Calculated properties

SiOCH, modeled as methylated amorphous SiO2 with 2.8 Si-CH3 and 1.4 OH per nm², reaction CF3COOH → O2CCF3* + H* (opening one of the surface's Si-O bonds), surface cell area 1.45 nm², p = 10 Pa | transition-state theory on ωB97M-V//r²SCAN+rVV10 (remark: r2SCAN+rVV10 missed its lab check on sticking probabilities; one patch of a glass that a learned potential made; the slab may have a lower form; with estimated vibrations) | log10 of the first-order rate constant for reaction of the adsorbed species, in s⁻¹, at 250 °C -3.2
Ru(0001) (clean surface), reaction SiMe2(NMe2)2 → SiMe2(NMe2)* + NMe2* (SiMe2(NMe2)2 = bis(dimethylamino)dimethylsilane), surface cell area 1.01 nm², p = 10 Pa | transition-state theory on optB88-vdW//r²SCAN+rVV10 (remark: r2SCAN+rVV10 missed its lab check on sticking probabilities; with estimated vibrations) | log10 of the first-order rate constant for reaction of the adsorbed species, in s⁻¹, at 250 °C 5.8
amorphous HfO2 film surface with an areal OH density of 6.7/nm², reaction [C4H10N]* + HfCl4 → Cl* + [C4H10N]HfCl3 at a full inhibitor layer of butylamine (bound by BuNH2 + OH* → C4H10N* + H2O; 4.2 per nm²), less one molecule per cell,, surface cell area 1.19 nm², p = 10 Pa | transition-state theory on rev-vdW-DF2//r²SCAN+rVV10 (remark: not checked against measurements; from a constrained structure, not a true saddle; one patch of a glass that a learned potential made; the constraint may raise the top; the products lie above the transition state; with estimated vibrations) | log10 of the first-order rate constant for reaction of the adsorbed species, in s⁻¹, at 250 °C 3.6
Cu native-oxide surrogate, Cu2O(100) with 5.6 bridging OH per square nanometer, reaction HfCl4 → HfCl3* + Cl* at a full inhibitor layer of butanethiol (bound by BuSH + OH* → C4H9S* + H2O; 5.6 per nm²), less one molecule per cell,, surface cell area 1.43 nm², p = 10 Pa | transition-state theory on optB88-vdW//r²SCAN+rVV10 (remark: not checked against measurements; from a constrained structure, not a true saddle; the top may be a constrained point on the way into the layer; with estimated vibrations) | log10 of the first-order rate constant for reaction of the adsorbed species, in s⁻¹, at 250 °C 2.8
a-Si3N4 with 4.3 NH2/nm² and 4.3 NH/nm², reaction N-H* + Ru(tmm)(CO)3 → N-Ru(CO)3(tmm·H)* (Ru(tmm)(CO)3 = tricarbonyl(trimethylenemethane)ruthenium) at a full inhibitor layer of trichloro(propyl)silane (bound by Si(nPr)Cl3 + H* → SiC3H7Cl2* + HCl; 2.6 per nm²), surface cell area 1.16 nm², p = 10 Pa | transition-state theory on ωB97M-V//r²SCAN+rVV10 (remark: not checked against measurements; a higher saddle may lie on the way; from a constrained structure, not a true saddle; its edge-sharing tetrahedra may be unusually reactive; one patch of a glass that a learned potential made; the slab has a lower form; with estimated vibrations) | log10 of the first-order rate constant for reaction of the adsorbed species, in s⁻¹, at 250 °C -13.5
TiN (100), bare, reaction HfCp2Me2 → Hf(C5H5)2Me* + Me* (HfCp2Me2 = bis(cyclopentadienyl)dimethylhafnium), surface cell area 1.16 nm², p = 10 Pa | transition-state theory on rev-vdW-DF2//r²SCAN+rVV10 (remark: this method missed its lab check on sticking probabilities) | log10 of the first-order rate constant for reaction of the adsorbed species, in s⁻¹, at 250 °C 2.2
W(110) (clean surface), reaction [C5H14NSi]* + Si2Cl6 → Cl* + [C5H14NSi]Si(SiCl3)Cl2* at a full inhibitor layer of (dimethylamino)trimethylsilane (bound by SiMe3(NMe2) → SiC5H14N* + ½ H2; 2.0 per nm²), surface cell area 1.48 nm², p = 10 Pa | transition-state theory on optB88-vdW//r²SCAN+rVV10 (remark: not checked against measurements; an unconfirmed saddle; with estimated vibrations) | log10 of the first-order rate constant for reaction of the adsorbed species, in s⁻¹, at 400 °C 3.7
Si(100)-(2×1), with one Cl on each dimer atom, reaction GeH4 → GeH3* + H* (opening one of the surface's Si-Si bonds), 1.18 nm² cell, gas at 10 Pa | transition-state theory on optB88-vdW//r²SCAN+rVV10 (remark: r2SCAN+rVV10 missed its lab check on sticking probabilities; an approximate top, which may be no true saddle) | log10 of the first-order rate constant for reaction of the adsorbed species, in s⁻¹, at 250 °C -7.9
amorphous Al2O3 with 7.2 OH per nm², reaction [C5H7O2]* + Ru(EtCp)2 → EtCp* + [C5H7O2]Ru(EtCp)* (Ru(EtCp)2 = bis(ethylcyclopentadienyl)ruthenium) at a full inhibitor layer of acetylacetone (enol) (bound by Hacac + OH* → C5H7O2* + H2O; 3.6 per nm²), less one molecule per cell,, 1.11 nm² cell, gas at 10 Pa | transition-state theory on rev-vdW-DF2//r²SCAN+rVV10 (remark: not checked against measurements; from a constrained structure, not a true saddle; one patch of a glass that a learned potential made; the slab has a lower form; with estimated vibrations) | log10 of the first-order rate constant for reaction of the adsorbed species, in s⁻¹, at 250 °C -47.3
Cu(111) (clean surface), reaction Mo(cht)(CO)3 → Mo(cht)(CO)2* + CO* (Mo(cht)(CO)3 = tricarbonyl(cycloheptatriene)molybdenum), surface cell area 0.88 nm², p = 10 Pa | transition-state theory on rev-vdW-DF2//r²SCAN+rVV10 (remark: this method missed its lab check on sticking probabilities; a higher saddle may lie on the way; the adsorbed molecule has a nearly broken bond) | log10 of the first-order rate constant for reaction of the adsorbed species, in s⁻¹, at 250 °C 8.9
wurtzite CoO(0001) with 5.7 bridging OH per nm² (a model of cobalt's native oxide), reaction HfCl4 → HfCl3* + Cl* at a full inhibitor layer of acetic acid (bound by AcOH + OH* → C2H3O2* + H2O; 5.7 per nm²), less one molecule per cell,, 1.40 nm² cell, gas at 10 Pa | transition-state theory on rev-vdW-DF2//r²SCAN+rVV10 (remark: not checked against measurements; from a constrained structure, not a true saddle; this method nearly closes the oxide's gap; with estimated vibrations) | log10 of the first-order rate constant for reaction of the adsorbed species, in s⁻¹, at 250 °C 8.3
Co(0001) (clean surface), reaction Ta(NMe2)5 → Ta(NMe2)4* + NMe2* (Ta(NMe2)5 = pentakis(dimethylamido)tantalum), surface cell area 0.84 nm², p = 10 Pa | transition-state theory on optB88-vdW//r²SCAN+rVV10 (remark: r2SCAN+rVV10 missed its lab check on sticking probabilities; crowded by its periodic images; with estimated vibrations) | log10 of the first-order rate constant for reaction of the adsorbed species, in s⁻¹, at 250 °C 0.0
amorphous TiO2 film surface with an areal OH density of 4.1/nm², reaction [C5H7O2]* + HfCl4 → Cl* + [C5H7O2]HfCl3* at a full inhibitor layer of acetylacetone (enol) (bound by Hacac + OH* → C5H7O2* + H2O; 2.0 per nm²), surface cell area 1.46 nm², p = 10 Pa | transition-state theory on HSE06-D3(BJ)//r²SCAN+rVV10 (remark: not checked against measurements; a higher saddle may lie on the way; one patch of a glass that a learned potential made; with estimated vibrations) | log10 of the first-order rate constant for reaction of the adsorbed species, in s⁻¹, at 250 °C 0.3
bare Mo(110), reaction [C5H4N]* + Hf(NMe2)4 → NMe2* + [C5H4N]Hf(NMe2)3* (Hf(NMe2)4 = tetrakis(dimethylamido)hafnium) at a full inhibitor layer of pyridine (bound by pyridine → C5H4N* + ½ H2; 4.6 per nm²), less one molecule per cell,, 1.54 nm² cell, gas at 10 Pa | transition-state theory on optB88-vdW//r²SCAN+rVV10 (remark: not checked against measurements; from a constrained structure, not a true saddle; with estimated vibrations) | log10 of the first-order rate constant for reaction of the adsorbed species, in s⁻¹, at 250 °C -4.5
amorphous Ta2O5 with 4.7 OH per nm², reaction Hf(NEtMe)4 → Hf(NEtMe)3* + NEtMe* (Hf(NEtMe)4 = tetrakis(ethylmethylamido)hafnium), 1.27 nm² cell, gas at 10 Pa | transition-state theory on rev-vdW-DF2//r²SCAN+rVV10 (remark: this method missed its lab check on sticking probabilities; crowded by its periodic images; one patch of a glass that a learned potential made; other bonds change too; the slab has a lower form; with estimated vibrations) | log10 of the first-order rate constant for reaction of the adsorbed species, in s⁻¹, at 250 °C 7.1
Pt(111) (clean surface), reaction Hf(NMe2)4 → Hf(NMe2)3* + NMe2* (Hf(NMe2)4 = tetrakis(dimethylamido)hafnium) at a full inhibitor layer of trimethoxy(propyl)silane (bound by Si(nPr)(OMe)3 → SiC6H15O3* + ½ H2; 1.8 per nm²), surface cell area 1.67 nm², p = 10 Pa | transition-state theory on rev-vdW-DF2//r²SCAN+rVV10 (remark: not checked against measurements; an unconfirmed saddle; with estimated vibrations) | log10 of the first-order rate constant for reaction of the adsorbed species, in s⁻¹, at 250 °C 0.8
monoclinic ZrO2(-111), hydroxylated (4.5 bridging OH per nm²), reaction O-[C3H9Si]* + Zr(NMe2)4 → O-Zr(NMe2)3* + [C3H9Si]NMe2 (Zr(NMe2)4 = tetrakis(dimethylamido)zirconium) at a full inhibitor layer of (dimethylamino)trimethylsilane (bound by SiMe3(NMe2) + H* → SiC3H9* + C2H7N; 3.0 per nm²), less one molecule per cell,, surface cell area 1.33 nm², p = 10 Pa | transition-state theory on optB88-vdW//r²SCAN+rVV10 (remark: not checked against measurements; from a constrained structure, not a true saddle; the top may be a constrained point on the way into the layer; with estimated vibrations) | log10 of the first-order rate constant for reaction of the adsorbed species, in s⁻¹, at 250 °C -1.2